Simulation summary

TaNbO5 (space group Pm), -1% uniaxial strain along [100]
functional: HSE06@PBE
calculated minimum direct band gap: 4.288 eV

PbNbAsO6 (space group P312)
functional: PBE
m_e*: 0.61 m_0